DFT results

With HSEsol, we obtain for In32PdS31Sn8 (R3) a V/N of 25.9 Å3/atom.
Calculations on LiSb(PO4)2 (C2/m) with r²SCAN yield a V/N of 12.6 Å3/atom.
With r²SCAN+rVV10, we obtain for C3Ca2 (C2/m) a V/N of 14.4 Å3/atom.
With HSE06, we obtain for GeLu2MgO6 (P2_1/c) a V/N of 10.7 Å3/atom.
With r²SCAN, we obtain for CaCdO2 (R-3m) a V/N of 13.3 Å3/atom.
With r²SCAN, we obtain for Sc32N31 (Pm-3m) (no spin) a V/N of 11.6 Å3/atom.
Calculations on CuO6TaW (P-42_1m) with HSE06 yield a V/N of 12.0 Å3/atom.
Calculations on LiMgO6SbTi (R3) with r²SCAN yield a V/N of 10.7 Å3/atom.
Calculations on AlCuPt3 (Cmcm) with r²SCAN yield a V/N of 14.1 Å3/atom.
With GGA-PBEsol, we obtain for CoMn (P4/mmm) a V/N of 10.4 Å3/atom.
With r²SCAN, we obtain for PaB2C (R-3m) a V/N of 11.4 Å3/atom.
Calculations on Al5GdLu2O12 (I4_122) with r²SCAN+rVV10 yield a V/N of 10.6 Å3/atom.
Calculations on Hf6Mo2Re6W3Zn (C2) with r²SCAN yield a V/N of 17.4 Å3/atom.
Calculations on Cs2InCrF6 (Fm-3m) with r²SCAN yield a V/N of 18.9 Å3/atom.
With GGA-PBEsol, we obtain for Ge6La3Pd20 (Fm-3m) a V/N of 16.6 Å3/atom.
With r²SCAN, we obtain for Ag24Ca7F48Li (Cmm2) a V/N of 15.7 Å3/atom.
With r²SCAN, we obtain for As6CaLa4NaPt6 (R-3) a V/N of 22.3 Å3/atom.
Calculations on AuHf3HgOs2 (Cmmm) with revTPSS yield a V/N of 17.9 Å3/atom.
Calculations on O5SbV (P2_1/m) with r²SCAN+rVV10 yield a V/N of 11.6 Å3/atom.
With r²SCAN+U, we obtain for Ba3Fe2O7 (I4/mmm) a V/N of 13.9 Å3/atom.
With r²SCAN, we obtain for FeIrMn2Os2 (Pmma) a V/N of 13.3 Å3/atom.
With r²SCAN, we obtain for Al17Co7Ti6 (Fm-3m) a V/N of 13.6 Å3/atom.
With r²SCAN, we obtain for CsNa2Ti30Mo6N39 (P-3) a V/N of 10.1 Å3/atom.
Calculations on Te4Zn2Zr (R-3m) with r²SCAN yield a V/N of 31.6 Å3/atom.